Simulation summary

Crystal  Space group  System  Functional  Remark  net spin moment [μ_B/atom]
Mo4S7Se  R3m  in the Sn4S7Se lattice  DFT-PBE  -  0.17
rhombohedral FeF3  R-3c  -  DFT (r2SCAN)  not the ground state  1.25
Co8MoNbTa2  P3m1  under biaxial strain of +2.4% in the (0001) plane, other dimensions fixed  DFT-PBE  doubtful  0.54
CoTiHfSi2  I-4m2  -  PW91  -  0.24